Calculated properties

The reaction O-H* + Mo(PhEt)2 → O-Mo(PhEt)(PhEt·H)* (Mo(PhEt)2 = bis(ethylbenzene)molybdenum) at a full inhibitor layer of (dimethylamino)trimethylsilane (bound by SiMe3(NMe2) + H* → SiC3H9* + C2H7N; 2.8 per nm²), less one molecule per cell, on amorphous SiO2 with 4.1 OH per nm² (1.45 nm² cell, gas at 10 Pa) was studied in transition-state theory on optB88-vdW//r2SCAN+rVV10 (remark: not checked against measurements; a spectator ligand has slipped on or left its metal; from a constrained structure, not a true saddle; one patch of a glass that a learned potential made; the slab has a lower form; with estimated vibrations), where its base-10 logarithm of the per-site net rate in s⁻¹ at 150 °C, assuming no competing reactions equals -18.0, its base-10 logarithm of the per-site net rate in s⁻¹ at 250 °C, assuming no competing reactions equals -14.9 and its base-10 logarithm of the per-site net rate in s⁻¹ at 350 °C, assuming no competing reactions equals -13.6.